First-principles data

r²SCAN run on V2PtC (space group P63/mmc) finished: density = 10.96 g/cm³, cohesive energy = 6.30 eV/atom, states at Fermi level = 0.56 per eV per atom
r²SCAN run on MnTcF6 (space group #148) finished: density = 4.08 g/cm³, energy above competing phases = -99 meV/atom, cohesive energy = 4.51 eV/atom
r2SCAN+U run on NaCaCrO3 (space group #70) finished: density = 4.07 g/cm³, energy above competing phases = 97 meV/atom
r²SCAN run on Fe3Rh3Si2 (space group #115) finished: density = 8.80 g/cm³, energy above competing phases = 51 meV/atom, cohesive energy = 5.44 eV/atom, states at Fermi level = 0.63 per eV per atom
r²SCAN run on lutetium tantalate (space group #141) finished: density = 8.21 g/cm³, energy above competing phases = 159 meV/atom, cohesive energy = 7.27 eV/atom; vs experiment: LuTaO4 (phase not stated): density 9.75 g/cm³
PBE run on LaMgPtSn (space group F-43m) finished: density = 8.68 g/cm³, cohesive energy = 4.21 eV/atom, states at Fermi level = 0.53 per eV per atom
r²SCAN run on MgMo2O7 (space group P42/m) finished: density = 1.53 g/cm³, energy above competing phases = 121 meV/atom, cohesive energy = 5.49 eV/atom
r²SCAN run on La2PtAu (space group #38) finished: density = 10.51 g/cm³, energy above competing phases = 11 meV/atom, cohesive energy = 5.32 eV/atom, states at Fermi level = 0.82 per eV per atom
r2SCAN+U run on FeTiF8 (space group C2/m) finished: density = 3.28 g/cm³, energy above competing phases = 47 meV/atom
r²SCAN run on PbFeO3 (space group #146) finished: density = 8.43 g/cm³, energy above competing phases = 81 meV/atom, cohesive energy = 4.52 eV/atom
r2SCAN+rVV10 run on (H3O)2MnF6 (space group #150) finished: density = 2.71 g/cm³, energy above competing phases = -10 meV/atom, cohesive energy = 3.71 eV/atom
r2SCAN+rVV10 run on Na2TcI6 (space group R-3) finished: density = 4.67 g/cm³, energy above competing phases = 28 meV/atom, cohesive energy = 2.70 eV/atom
r²SCAN run on HgPd2Te3 (space group #164) finished: density = 8.76 g/cm³, energy above competing phases = -21 meV/atom, states at Fermi level = 0.24 per eV per atom
r2SCAN+rVV10 run on paraelectric hexagonal LuFeO3 finished: density = 7.72 g/cm³, cohesive energy = 6.42 eV/atom; vs experiment: LuFeO3 (Pnma): density 8.46 g/cm³ (single crystal, X-ray density, X-ray diffraction)
r²SCAN run on NpNiSi (space group #62) finished: density = 10.56 g/cm³, energy above competing phases = -48 meV/atom, cohesive energy = 5.22 eV/atom, states at Fermi level = 0.71 per eV per atom
r²SCAN run on θ-tantalum nitride finished: density = 15.03 g/cm³, energy above competing phases = 22 meV/atom, cohesive energy = 7.71 eV/atom, states at Fermi level = 0.027 per eV per atom; vs experiment: TaN (hexagonal, P-62m): cohesive energy 7.8 eV per atom (atomization enthalpy at 298 K, thermochemical cycle); TaN (phase not stated): density 14.4 g/cm³
r²SCAN run on L21 Co2ZrAl finished: density = 6.98 g/cm³, energy above competing phases = -86 meV/atom, cohesive energy = 5.20 eV/atom, states at Fermi level = 0.24 per eV per atom
r²SCAN run on WOsSi (space group Cmcm) finished: density = 15.94 g/cm³, energy above competing phases = 255 meV/atom, cohesive energy = 6.92 eV/atom, states at Fermi level = 0.72 per eV per atom
r²SCAN run on SrMnSb2 (space group #62) finished: density = 5.61 g/cm³, energy above competing phases = -39 meV/atom, cohesive energy = 3.30 eV/atom, states at Fermi level = 0.01 per eV per atom
r2SCAN+rVV10 run on FrSb3F10 (space group #8) finished: density = 4.85 g/cm³, energy above competing phases = 38 meV/atom
r2SCAN+rVV10 run on arsenopyrite-type FeAsTe finished: density = 8.04 g/cm³, energy above competing phases = 114 meV/atom, cohesive energy = 3.54 eV/atom, states at Fermi level = 0.03 per eV per atom; vs experiment: density 7.98 g/cm³ (arsenopyrite type, 298 K, X-ray density)
r²SCAN run on UPtGe (space group #109) finished: density = 13.14 g/cm³, energy above competing phases = 54 meV/atom, cohesive energy = 5.82 eV/atom, states at Fermi level = 0.64 per eV per atom
r²SCAN run on TiVGeC (space group #186) finished: density = 6.10 g/cm³, energy above competing phases = 11 meV/atom, cohesive energy = 5.92 eV/atom, states at Fermi level = 0.43 per eV per atom
r²SCAN run on Nb5Si3B (space group #193) finished: density = 6.99 g/cm³, energy above competing phases = -16 meV/atom, cohesive energy = 6.57 eV/atom, states at Fermi level = 0.46 per eV per atom